First-principles data

At the LAK on r²SCAN geometries level, an O atom (bonded to 3 Ga; 2.98 Å from the defect) at an O vacancy (charge +2; the missing O was bonded to 2 Ga; nearest metals Ga at 2.7 Å, Ga at 2.7 Å, Ga at 2.9 Å, Ga at 2.9 Å and Ga at 3.4 Å) in a-In-Ga-O (cation ratio In:Ga = 1:5) (remark: such values missed their lab check; a learned potential made the glass; includes a lasting rearrangement of the glass) shows a C_Q (e²qQ/h) of ¹⁷O of 5.29 MHz.
According to r²SCAN+rVV10, the polar Pca2₁ phase of Hf0.5Zr0.5O2 with 3.12 cat.% Zn and 3.12 cat.% W (stress-free, one Hf15Zr15ZnWO64 SQS, monodomain, 1 = long axis, 3 = polarization direction with fluorite as the nonpolar reference) (remark: not checked against measurements) has a C44 of 88 GPa, a C55 of 88 GPa and a C66 of 121 GPa.
At the r²SCAN on HSE06 geometries level, Al on Hf's site next to C on O's site in HfZrO4 (Pc) (polar orthorhombic phase, Hf and Zr in alternate (001) planes, charge 0, spin 1/2, on the O site with 2 Hf and 1 Zr at a mean 2.11 Å, about C1 symmetry, nucleus: O with 2 Zr at 2.03 to 2.15 Å and 1 Hf at 2.07 Å, 2.74 Å from the atom with the most spin) (remark: in a test radical the isotropic part was over 25% off the all-electron value) shows an a_iso(¹⁷O) of -12.7 MHz and a ¹⁷O anisotropic hfi parameter (A∥ − a)/2 of -4.84 MHz.
According to RPBE//r²SCAN+rVV10, the reaction AlCH3(g) + H* → AlH(CH3)* (insertion in a surface bond) at a surface C atom at a step's edge on H-covered 4H-SiC(0001) with bilayer steps (2.62 nm² cell) (remark: not checked against measurements; a barrierless path may exist) has an energy barrier measured from the adsorbed state of 1.23 eV, an energy of the transition state above the separated reactants of 1.26 eV, a reverse activation energy of 1.93 eV and an energetic span δE, max(Ej − Ei) with state j after state i of 1.26 eV.
At the r²SCAN on HSE06 geometries level, a W dopant on a Zr site in m-O2Zr (charge 0, spin 1, about C1 symmetry, nucleus: O with 3 Zr at 2.17 to 2.28 Å and 1 W at 2.20 Å, 2.2 Å from the atom with the most spin) (remark: in a test radical the isotropic part was over 25% off the all-electron value) shows an a_iso(¹⁷O) of -1.69 MHz and a ¹⁷O anisotropic hfi parameter (A∥ − a)/2 of 1.59 MHz.
According to r2SCAN, a pair made of a Si dopant on a Hf site and a vacant O site in monoclinic HfO2 (P21/c, no. 14) (O site with 3 Hf ligands, mean bond length 2.08 Å, net spin moment 1 μB when the charge is +1 and 0 μB when it is 0, metastable geometry at charge +1) (remark: one charge is never the lowest (negative U); such values missed their lab check) has a Franck–Condon shift dFC in charge state +1, from the geometry of charge state 0 of 1.37 eV, a Huang–Rhys factor for lattice relaxation after the charge-state change 0 → +1, evaluated in charge state +1 of 42, an effective phonon energy ħΩ in charge state +1, along the +1/0 configuration coordinate of 29 meV, a Franck–Condon shift dFC in charge state 0, from the geometry of charge state +1 of 1.35 eV, a Huang–Rhys factor for lattice relaxation after the charge-state change +1 → 0, evaluated in charge state 0 of 36 and an effective phonon energy ħΩ in charge state 0, along the +1/0 configuration coordinate of 33 meV.
At the r²SCAN+rVV10 level, monolayer CuBiP2S6 in the CuInP2S6 structure (PE phase, fully optimized cell) (remark: not checked against measurements) shows an energy difference from the polar phase of 245.87 meV per 10-atom cell.
At the r2SCAN level, an O atom (bonded to 2 Ga and 1 Zn; 2.83 Å from the defect) at an O vacancy with one H 3.9 Å away (charge -1; as H on metal; the missing O was bonded to 1 In and 2 Ga; the metals nearest to the vacant site are In at 1.4 Å, Ga at 1.7 Å, Zn at 2.2 Å, Ga at 2.8 Å and Zn at 3.6 Å) in a-In–Ga–Zn–O with cation ratio In:Ga:Zn = 1:2:1 (remark: not checked against measurements; a learned potential made the glass; metals trap two of the electrons, and in HSE06 such forms are almost never as stable as charge +1; without the cell's charged background, about 0.2 eV higher per unit of positive charge; with the core hole its sign may differ) shows an initial-state oxygen 1s core-electron binding energy minus its mean value in the film without defects of -0.08 eV and an initial-state oxygen 1s core-electron binding energy minus that of the same atom without the defect of -0.30 eV.
At the rev-vdW-DF2 level, an ordered monolayer of the carboxylic acid C13H23F3O2 (R-COOH → RCOO* + H*, R = 12,12,12-trifluorododecyl, H* on a surface anion) on clean rutile TiO2 (110) surface (remark: this kind of calculation missed its lab check; sensitive to the slab's thickness; at one density or more, not every molecule is bonded to the surface; at one density or more, protons moved, so the layer isn't quite the equation's product) shows an optimal packing density among 2.61, 3.49 and 3.92 (lowest energy per molecule) of 2.61 molecules/nm².
According to r2SCAN, an O atom (of a hydroxyl; neighbours Zn at 2.00 Å (which has 4 O), In at 2.16 Å (6 O), In at 2.29 Å (5 O); H at 1.010 Å; 1.01 Å from the defect) at interstitial H (charge -1; as a hydroxyl; nearest metals Zn at 2.5 Å, Zn at 2.6 Å, Zn at 2.6 Å, Ga at 2.7 Å and In at 2.7 Å) in a-In–Ga–Zn–O with cation ratio In:Ga:Zn = 2:1:3 (remark: such values missed their lab check; a learned potential made the glass; it may ionize in a larger cell; metals trap two of the electrons, and in HSE06 such forms are almost never as stable as charge +1) has a C_Q (e²qQ/h) of ¹⁷O of -3.40 MHz and a quadrupolar asymmetry parameter ηQ of 0.13.
According to HSE06 on r²SCAN+rVV10 geometries, wurtzite ZnO:Hf with 2.08% cation-site substitution and 2.08% of cation sites vacant for charge compensation (no applied stress, one SQS realization with cell contents Zn46HfO48) (remark: this method missed its lab check) has a calculated band gap Eg (counting any defect levels) of 2.33 eV.
According to DD-RSH-CAM, a Be dopant on a Zn site in zinc-blende SeZn (F-43m, no. 216) has a stable dopant charge state q (the only one) of 0.00 e.
At the PBEsol level, the band of the rock of CH3 bonded to C (mixed with the C-C stretch of CH2 bonded to C and Si; wag of CH2 bonded to C and Si; the lower in wavenumber of 2 such; one mode per cell) at the reacting site before the step O-H* + O-Si(nPr)Cl2* → (O)2Si(nPr)Cl* + HCl (earlier: Si(nPr)Cl3 binds at O-H and loses Cl as HCl) on amorphous SiO2 surface model (OH coverage = 4.1 nm⁻²) (cell area 1.5 nm²) (remark: not checked against measurements; one small patch, and a learned potential made the glass; rough, from few k-points) shows an IIR per cell (in-plane, x + y) of 11 km/mol.
According to PBEsol (partly with r²SCAN force constants) + T-matrix and Boltzmann transport, interstitial P in diamond-cubic Ge (Fd-3m, no. 227) (defect charge -1, conc. 1E20 cm-3, temp. 300 K, relaxation-time approx., w/o free-carrier scattering) (remark: the same calculation in r2SCAN missed its lab check on dopants that give free carriers; rough, as its electronic state depends on the k-points; the host's gap nearly or wholly closes in this functional; rough, as an atom is too loosely held to be harmonic; sensitive to a small gap between the defect's levels) has a 50% accumulation frequency of the lattice thermal conductivity of 0.89 THz and a phonon mean-free-path threshold below which 50% of heat conduction occurs of 240 nm.
According to harmonic transition-state theory on r²SCAN+rVV10//rev-vdW-DF2, the reaction CH2C(CH)O* → CH2C(C)O* + H* on Al/Ru-terminated RuAl(110) (remark: the same calculation in rev-vdW-DF2 missed its lab check on barriers; the slab's lower magnetic state isn't used) has a log10 of the forward rate constant in s⁻¹ at 200 °C of 6.2, a log10 of the forward rate constant in s⁻¹ at 300 °C of 7.5, a log10 of the forward rate constant in s⁻¹ at 400 °C of 8.3 and a log10 of the reverse rate coefficient in s⁻¹ per surface site at 300 °C, for unit coverages of the reacting species of 5.6.
At the r²SCAN+rVV10 on rev-vdW-DF2 geometries level, an ordered monolayer of the amine C10H6F17N (R-NH2 → RNH2*, R = 1H,1H,2H,2H-perfluorodecyl) on clean rutile GeO2 (110) surface (molecules packed at 3.74 per nm², 2 to a cell) (remark: not checked against measurements; sensitive to the slab's thickness) shows a grafting energy per molecule from the vapour onto the ungrafted surface (favourable when negative) of -2.51 eV.